orthorhombic calcium gallium germanide (Ca3Ga4Ge4) (space group Immm, No. 71) was studied in r2SCAN meta-GGA, where its nearest neighbours (Ge–Ge) equals 2.59 Å, its nearest neighbours (Ga–Ge) equals 2.60 Å and its nearest neighbours (Ca–Ge) equals 3.09 Å.

Within r2SCAN meta-GGA, hexagonal intermetallic NbCoIr (space group P63/mmc, No. 194) is found to have a nearest neighbours (Nb–Co) of 2.45 Å and a nearest neighbours (Ir–Ir) of 2.68 Å.

Within r2SCAN+rVV10, triclinic C5H10N2O8Zn (space group P-1, No. 2) is found to have a nearest neighbours (H–O) of 0.98 Å, a nearest neighbours (N–H) of 1.03 Å, a nearest neighbours (H–C) of 1.08 Å, a nearest neighbours (C–O) of 1.24 Å, a nearest neighbours (N–N) of 1.32 Å and a nearest neighbours (N–C) of 1.34 Å.

monoclinic intermetallic Sc2Zr4In3 (space group C2/m, No. 12) was studied in r2SCAN meta-GGA, where its nearest neighbours (In–In) equals 2.95 Å, its nearest neighbours (Sc–In) equals 2.99 Å, its nearest neighbours (Zr–In) equals 3.03 Å and its nearest neighbours (Zr–Zr) equals 3.05 Å.

Within r2SCAN+rVV10, Sn3AsS6 (space group P21/m) is found to have a nearest neighbours (As–S) of 2.30 Å and a nearest neighbours (Sn–S) of 2.53 Å.

Within r2SCAN meta-GGA, Sc4GeAs2P (space group P2/m) is found to have a nearest neighbours (Sc–P) of 2.69 Å, a nearest neighbours (Sc–As) of 2.70 Å and a nearest neighbours (Sc–Ge) of 2.74 Å.

orthorhombic intermetallic Mg2Pd8Bi (space group Immm, No. 71) was studied in r2SCAN meta-GGA, where its nearest neighbours (Pd–Bi) equals 2.63 Å, its nearest neighbours (Mg–Pd) equals 2.68 Å and its nearest neighbours (Pd–Pd) equals 2.71 Å.

monoclinic vanadium antimonide (V3Sb2) (space group C2/m, No. 12) was studied in r2SCAN meta-GGA, where its nearest neighbours (V–V) equals 2.63 Å and its nearest neighbours (V–Sb) equals 2.74 Å.

monoclinic potassium thorium rhenium nitride (KThReN4) (space group P21/m, No. 11) was studied in r2SCAN meta-GGA, where its nearest neighbours (Re–N) equals 1.78 Å, its nearest neighbours (Th–N) equals 2.40 Å and its nearest neighbours (K–N) equals 2.80 Å.

tetragonal cesium strontium protactinium oxide (Cs2SrPa2O7) (space group I4/mmm, No. 139) was studied in r2SCAN meta-GGA, where its nearest neighbours (Pa–O) equals 2.03 Å, its nearest neighbours (Sr–O) equals 2.88 Å and its nearest neighbours (Cs–O) equals 3.10 Å.

Within r2SCAN meta-GGA, Ba2PtAg (space group P21/m) is found to have a nearest neighbours (Pt–Ag) of 2.93 Å and a nearest neighbours (Ba–Pt) of 3.29 Å.

Within r2SCAN meta-GGA, K2Na2F5 (space group C2/m) is found to have a nearest neighbours (F–F) of 2.18 Å, a nearest neighbours (Na–F) of 2.20 Å and a nearest neighbours (K–F) of 2.51 Å.